Calculated properties

Task: estimate the r2SCAN result for Sc2Cu2Ga (space group P4/mbm).
Answer: Sc-3d N(E_F) per eV per Sc atom 1.04, Cu-3d N(E_F) per eV per Cu atom 0.10, Ga-4s N(E_F) per eV per Ga atom 0.021 and Ga-4p N(E_F) per eV per Ga atom 0.42

Task: estimate the r2SCAN result for Ta3Mo2Ir (space group P4/mmm).
Answer: Ta-5d N(E_F) per eV per Ta atom 0.38, Mo-4d N(E_F) per eV per Mo atom 0.88 and Ir-5d N(E_F) per eV per Ir atom 0.64